Formula & Symmetry & Case & Functional & Result \\
\hline
CaNb2O4 & Pmc21 & species: O2 & r2SCAN & energy given off on taking up O2 7.65 eV per molecule; mass that the first step takes up as O2 11.0 % \\
boron thiophosphate & No. 82 & - & an optimally tuned hybrid (PBE-based) & computed excess of the least direct gap over the band gap, by the optimally tuned hybrid 0.00 eV; tuned share of exact exchange at short range 27.9 %; spread of the Wannier function that it's tuned on 2.08 Å² \\
Cs$_3$Pd$_3$Tl$_4$ & No. 166 & - & r2SCAN & magnetic moment 0.00 μB per atom \\
CuMnMoO5 & C2/c & - & r²SCAN+U & volume 13.1 Å³ per atom \\
cobalt(III) oxide & No. 148 & - & r²SCAN+U & magnetic moment 0.80 μB per atom \\
c-boron arsenide & - & - & DD-r²SCANH with spin-orbit coupling & excess of the least direct gap over the band gap by DD-r2SCANH 2.00 eV \\
AlCr$_3$O$_6$ & No. 3 & - & r²SCAN+U & formation energy -2.62 eV per atom \\
CeFe8Ni4 & C2/m & - & r2SCAN & formation energy -0.08 eV per atom \\